Compound & Space group & System & Method & Remark & Result \\
\hline
a 5-layer stack of MoS2 in AbA CaC BcB AbA BaB stacking & - & sites lettered from the bottom, anions in capitals & r2SCAN+rVV10 & - & interlayer distance between the facing atomic planes of layers 1 and 2 from the bottom 3.101 Å; interlayer distance between the facing atomic planes of layers 2 and 3 from the bottom 3.092 Å; interlayer distance between the facing atomic planes of layers 3 and 4 from the bottom 3.093 Å; interlayer distance between the facing atomic planes of layers 4 and 5 from the bottom 3.123 Å \\
TiSb$_2$ & I4/mcm & cell and coordinates from the r²SCAN meta-GGA & r2SCAN + Boltzmann transport with a constant relaxation time & this method missed its lab check on Hall coefficients for a constant mean free path & ordinary Hall effect (OHE) coefficient in a weak a-axis magnetic field at 295 K (negative for electrons) -65.8 ×10⁻¹⁰ m³/C; ordinary Hall coefficient R$_0$ in the low-field limit (T = 295 K, H ∥ c, negative for electrons) 40.5 ×10⁻¹⁰ m³/C; direction-averaged ordinary low-field Hall coefficient R$_H$ at 295 K (negative for electrons) -30.4 ×10⁻¹⁰ m³/C \\
Mo at the (20-21)[1-210] symmetric tilt grain boundary in hcp Ru & - & substituting for Ru 2.4 Å from the boundary plane, one solute atom per 0.72 nm² & DFT (r2SCAN) & this method missed its lab check & solute segregation energy, referenced to a substitutional site in bulk Ru (negative values favour segregation) -0.06 eV \\
dissociative electron attachment to gas-phase Sb(SiH$_3$) giving SiH$_3$⁻ and Sb & - & - & PBE0-D3(BJ)//ωB97X-D3(BJ) & not checked against measurements & 0 K thermochemical limit for the reaction 0.92 eV \\
the gas-phase dissociation SnMe(NMe2)3⁻ → Sn(NMe2)3⁻ + CH3 & - & - & ωB97M-V//ωB97X-D3(BJ) & not checked against measurements & ΔE of dissociation at 0 K 0.46 eV \\
the reaction Mo(NH2)Br* → Mo(NH2)* + Br* on Mo/N-terminated β-Mo2N(001) & - & - & rev-vdW-DF2 & this method missed its lab check; the program warned about an electronic state & activation energy (E$_a$) relative to the adsorbed reactant state 0.55 eV \\
Ge & Fd-3m & Ge primary knock-on atom (PKA), E$_{PKA}$ = 9.95 eV, single run, coordination 4 Ge, 144-atom box, 0 K, recoil angle ≈3° to [-1-1-1] and 69° to a PKA-to-neighbor bond vector, impact parameter b = 2.1 Å for Ge 4.2 Å ahead & r2SCAN molecular dynamics & - & PKA kinetic energy at t = 59.17 fs 3.48 eV; PKA kinetic energy at t = 91.11 fs 1.20 eV; PKA kinetic energy at t = 134.47 fs 0.27 eV; PKA kinetic energy at t = 201.97 fs 0.55 eV; PKA kinetic energy at t = 299.47 fs 0.02 eV; PKA kinetic energy at t = 449.47 fs 0.07 eV \\
amorphous In-Zn-O with In:Zn = 1:3 & - & O atom (bonded to 2 In and 2 Zn; 3.05 Å from the defect) (the lower in coupling of 2 such) at an O vacancy holding one H (charge +1; as H on metal; the missing O was bonded to 1 In and 3 Zn; nearest metals Zn at 2.0 Å, Zn at 2.0 Å, In at 2.4 Å, Zn at 2.4 Å and Zn at 3.2 Å) & HSE06 on r2SCAN geometries & such values missed their lab check; a learned potential made the glass & oxygen-17 quadrupolar coupling C_Q -0.82 MHz \\